Computed values

compound	symmetry	system	functional	remark	result
MoSi2	I4/mmm	Sc diffusion by exchange with a vacancy, on Mo's site, paired with a vacancy of Mo	r2SCAN meta-GGA	-	Bader charge of Sc (at the transition state) 1.27 e; magnetic moment of Sc (at the transition state) 0 μB; relaxation volume (at the transition state) 12.9 Å³; shortest Sc-Si distance (at the transition state) 2.53 Å; shortest Sc-Mo distance (at the transition state) 3.22 Å
SiHCl2 adsorbed on Si-terminated CoSi2(111) precovered with 1.3 iPr-amd per nm²	-	1.49 nm² cell, iPr-amd: N,N'-diisopropylacetamidinate	optB88-vdW//rev-vdW-DF2	the same calculation in rev-vdW-DF2 missed its lab check on clean surfaces	formation energy (against HCl(g), SiH4(g) and H2(g)) -2.76 eV